[GGA-PBEsol] VS (space group Pnma, orthorhombic): DOS near E_F (about ±0.4 eV) = 0.859 states/eV per atom
[HISS] Y3MnAl3Ge2(10-10) (space group P-62m, hexagonal), d_slab = 11.9 Å (remark: not the ground state): E_vac − E_F = 2.87 eV
[vdW-DF2] FeGa4In (space group I4/mcm, tetragonal): ΔH_f = 0.12 eV atom⁻¹
[r2SCAN+D3(BJ)-ATM] Cu2ZnSnS4 (space group Pmn21), V substituting for Sn, 1 in 4: M_tot per cell = 1 μB, maximum atom-resolved spin moment = 1.201 μB
[GGA-PBEsol] PtSnS(100) (space group Pca2_1, orthorhombic), d_slab = 9.2 Å: E_vac − E_CBM = 4.54 eV
[GGA-PBEsol] Ir2RhCo3(11-20) (space group P3m1, trigonal), d_slab = 7.9 Å: mean nearest-neighbour distance = 2.427 Å, height difference between the highest and lowest nuclei in the film = 6.527 Å, shortest interatomic contact = 2.302 Å
[r²SCAN] RuIr2NiAl4(110) (space group P4mm, tetragonal), d_slab = 10.5 Å: specific surface energy = 2.18 J m-2
[r²SCAN] Sc2Se2Te (space group Immm, orthorhombic): isotropic shear modulus μ (Hill approximation) = 30.69 GPa, Hill Young's modulus E_H = 75.64 GPa, Hill-averaged Poisson ratio = 0.232, longitudinal sound velocity v_l (polycrystalline) = 4.370 km s⁻¹, transverse elastic wave velocity in the polycrystal = 2.580 km s⁻¹, θ_D^el = 283.5 K
[LDA] Ca2TeCl2 (space group P-3m1), Sb substituting for Te, 1 in 6 (remark: doubtful: the moment doesn't fit the electron count, so bands are partly filled on this k-mesh): M_tot per cell = 0.556 μB, maximum atom-resolved spin moment = 0.332 μB
[r²SCAN] MgHgZn2Te3Se (space group Cm, monoclinic): ΔH_f = -0.63 eV atom⁻¹
[r²SCAN] LiMgInO3 (space group Imm2, orthorhombic): ΔH_f = -2.33 eV atom⁻¹
[GGA-PBEsol] ordered Ga0.7Al0.3 (space group P-1, triclinic), gallium-site germanium (Ge_{Ga}) (site 4 of 4), 1/28 substitution (remark: doubtful: the cells may differ in a second way, such as a distortion that only some of them made, so their differences needn't come from the stated change): energy of substitution = 0.15 eV
[HSE06] TaMn2B4(010) (space group Immm, orthorhombic), d_slab = 4.7 Å (remark: doubtful: it includes the strain energy of another functional's geometry): specific surface energy = 3.44 J m-2
[HISS] RhCu2Al3(11-20) (space group P-3m1, trigonal), d_slab = 4.2 Å (remark: doubtful: it includes the strain energy of another functional's geometry): specific surface energy = 1.50 J m-2
[optB88-vdW] Au3InBi2 (space group C2/m, monoclinic), indium-site magnesium (Mg_{In}), 1/6 substitution (remark: doubtful): DOS near E_F (about ±0.4 eV) = 0.333 states/eV per atom
[r²SCAN] Ga2Al5As2Sb5 (space group R3m, rhombohedral), neutral antisite arsenic on the gallium sublattice (As_{Ga}) (next to 4 Sb), periodic cell with 42 atoms: M_tot per cell = 0.000 μB, maximum atom-resolved spin moment = 0.000 μB